compound & symmetry & case & method & remark & result \\
\hline
a-HfO₂ (6.7 OH/nm²) & - & trichloro(cyclopentadienyl)hafnium adsorbed on a full inhibitor layer of (dimethylamino)trimethylsilane (bound by SiMe3(NMe2) + H* → SiC3H9* + C2H7N; 2.5 per nm²), simulation cell cross-section 1.19 nm² & ωB97M-V//r2SCAN+rVV10 & not checked against measurements; one patch of a glass that a learned potential made & molecular adsorption energy, E(surface + molecule) − E(surface) − E(molecule) -0.88 eV \\
Bi₅HfLa₃ & P6₃/mcm, no. 193 & r2SCAN-relaxed structure & HSE06 + Boltzmann transport with a constant relaxation time & the same calculation in r2SCAN missed its lab check on Hall coefficients for a constant mean free path; without dispersion, so weakly bound layers or chains may lie too far apart; so anisotropic that a polycrystal's value can lie far from the mean & ordinary Hall coefficient R0 at 295 K in a weak field parallel to a (negative for electron-like carriers) 11.2 ×10⁻¹⁰ m³/C; ordinary Hall resistivity per unit field ρH/B at 295 K for weak B along c (negative for electron-like conduction) -2.95 ×10⁻¹⁰ m³/C; low-field ordinary Hall constant at 295 K, averaged over field directions (positive if hole-like) 6.49 ×10⁻¹⁰ m³/C \\
LuAu3Al7 & R-3c & r2SCAN structure & PBEsol + Boltzmann transport with a constant mean free path & the same calculation in r2SCAN missed its lab check; so anisotropic that a polycrystal's value can lie far from the mean & single-band carrier concentration at 295 K from the absolute value of the mean RH 0.691 ×10²² cm⁻³; μ_Hall/ℓ (T = 295 K, MFP ℓ in nm) 3.39 cm² V⁻¹ s⁻¹ \\
the gas-phase dissociation Hf(CH2SiMe3)Cl3⁺ (rearranged) → HfCl3 + CH2SiMe3⁺ (rearranged) & - & - & ωB97M-V//ωB97X-D3(BJ) & not checked against measurements & ΔE_diss(0 K) 0.93 eV \\
a Si vacancy near the interface of SiO2 on Si(110) & - & 4.7 Å into the Si from interface 1, at a site bonded to 4 Si, Fermi level at the VBM of Si, against Si & r2SCAN & one site in one model; a nearby site is lower; a lower state of another sort isn't counted; not checked against measurements & ΔHf (q = +2) 4.51 eV; ΔHf (q = +1) 4.19 eV \\
wz-AlN with V_N at the 180° DW on (21-30) & - & IDB* wall with kinks 2½ cells apart that move as it steps, under -2% biaxial strain transverse to the polar axis, one defect of charge +1 per 81 Å² of wall & r2SCAN+rVV10 & not checked against measurements; uncorrected for its images' field, which can attract the wall & ΔE‡ of the domain-wall step through the defect, easier direction 0.758 eV; migration barrier for the domain-wall step through the defect, harder direction 0.763 eV; largest overall uphill energy for the domain wall to get past the defect, easier of the two directions 1.547 eV; ΔE_barrier for the DW to pass the defect, overall, harder direction 1.576 eV \\
CH₃C(C)NC(CH₃)NC(CH₂)CH₂/Cu(111) adsorption system & - & - & optB88-vdW//rev-vdW-DF2 & the same calculation in rev-vdW-DF2 missed its lab check & formation energy referenced to gas-phase CH₄, NH₃ and H₂ 10.31 eV \\
F atom loss from gaseous TeOF₄ to form TeOF₃ & - & - & r2SCAN-D4//ωB97X-D3(BJ) & not checked against measurements & BDE(0 K) 3.14 eV \\